Simulation summary

Calculations on S trapped at a vacancy of Sc in ScAl (Pm-3m) (S coordinated by 7 Sc and 3 Al, one Al displaced from its lattice site onto the Sc sublattice) with r²SCAN yield an energy quantum of the softest of the three localised sulfur vibrations with the host held fixed of 24 meV, a ħω_2 of S in the frozen host (ω1 ≤ ω2 ≤ ω3) of 24 meV and a vibrational quantum hν of S in a rigid host (stiffest of three modes) of 33 meV.